Computed values

1. LaYAl2O6 (R32): revTPSS calculated largest eigenvalue gap in the neighborhood of the Fermi level 4.680 eV, calculated energy separation between the highest filled and lowest empty states 4.680 eV
2. SnGeS2Se2 (P2/m), sheet, 2 layers: r²SCAN+D3(BJ) calculated minimum direct band gap 0.637 eV
3. cubic NbC, (0 0 1) facet, 8.9 Å thick film: DFT (PBEsol) work function Φ 3.7 eV; vs experimental value: NbC (Fm-3m): work function 3.8 eV
4. monoclinic PbSiGe18 (No. 6): DFT (PBEsol) D_calc 5.460 g/cc, mean distance to the closest neighbouring atom 2.456 Å, lattice parameter a 7.024 Å, unit-cell edge length b 4.041 Å, unit-cell parameter c 16.70 Å, conventional unit cell angle β 98.21 deg
5. orthorhombic Ga4AsBi3 (No. 38), germanium substitutional on arsenic, sublattice concentration 1/4: r2SCAN meta-GGA electronic DOS in a window of about ±0.4 eV centered on the Fermi energy 0.148 states/eV per atom
6. rutile-type ZrO2, (0 0 1) facet, 9.7 Å thick film: DFT (PBE) electron affinity (EA) 2.0 eV; vs experimental value: ZrO2 (phase not stated): electron affinity 2.07 eV
7. cubic SnGe (No. 216), neutral tin vacancy, 32-atom supercell, Sn-rich conditions: LAK (remark: doubtful: it includes the strain energy of another functional's geometry) defect formation energy 3.4 eV
8. trigonal Ga2InN3 (No. 164): DFT (PBE) lattice parameter a 3.125 Å, unit-cell parameter c 7.691 Å
9. orthorhombic Nb2WRuN3 (No. 44): DFT (PBE) (remark: doubtful: it includes the strain energy of another functional's geometry) formation enthalpy -0.4 eV atom⁻¹
10. tetragonal PdAg3 (No. 139): revPBE electronic DOS in a window of about ±0.2 eV centered on the Fermi energy 0.286 states/eV per atom, average Fermi velocity 10.23 10⁵ m/s
11. orthorhombic AgCu2Sn (No. 31), (1 0 0) facet, 4.4 Å thick film: r2SCAN meta-GGA calculated electronic band gap 0.0 eV
12. WSeTe, neutral tellurium vacancy in a sheet, supercell size: 36 atoms, reference: pure elements: DFT (PBEsol) defect formation energy 2.1 eV
13. BiSb3Te6, 2D form: HSE06@PBE IP 5.1 eV
14. trigonal Ti4Cr2CN (No. 164): DFT (PBE) electronic DOS in a window of about ±0.4 eV centered on the Fermi energy 0.792 states/eV per atom, spin polarization near the Fermi level 3.92 %, maximum site-projected spin moment 2.248 μB
15. monoclinic Al4P3As (No. 8): PET-MAD-S 1.6 (machine-learned potential) volume 21 Å^3/atom
16. Ga3NAs2 (P3m1), Se substituting for As (site 2 of 2), 1 in 8: PBE+D3(BJ) electronic DOS in a window of about ±0.4 eV centered on the Fermi energy 0.096 states/eV per atom
17. W2MoS5Se, neutral tungsten vacancy (next to 5 S and 1 Se) in a sheet, supercell size: 27 atoms, reference: pure elements: revPBE (remark: doubtful: it includes the strain energy of another functional's geometry) defect formation energy 6.1 eV
18. 1T-SnSe2, 2D form, 2-layer-thick film: PBE+D3 electron affinity (EA) 5.3 eV; vs experimental value: SnSe2 (P-3m1): electron affinity 5.18 eV (n-type)
19. tetragonal Ni2B (No. 140), (1 0 1) facet, 4.8 Å thick film: DFT (PBEsol) work function Φ 5.1 eV
20. rock-salt NaF: rSCAN calculated electronic band gap 6.9 eV; vs experimental value: band gap 11.5 eV (approximate)
21. C11b Cr2Al, (1 1 0) facet, 4.1 Å thick film: DFT-LDA (remark: doubtful) work function Φ 5.0 eV
22. Hf4CN3 (Pm-3m): DFT (PBE) electronic DOS in a window of about ±0.4 eV centered on the Fermi energy 0.257 states/eV per atom, G_Hill 180.2 GPa, Hill-averaged Young's modulus 440.1 GPa, ν_VRH 0.222, longitudinal wave velocity of the polycrystalline aggregate 6.139 km/s, v_t (polycrystal) 3.671 km/s
23. rhombohedral GaAlO3 (No. 148), neutral gallium vacancy, cell size N_atoms = 40: DFT (PBE) net spin magnetization integrated over the cell 3 μB, maximum site-projected spin moment 0.281 μB
24. orthorhombic GaB3Sb2P2 (No. 35): MACE-MPA-0 (machine-learned potential) (remark: doubtful: it relaxed to a cell whose proportions differ from the given one's by over 8%) B_0 103 GPa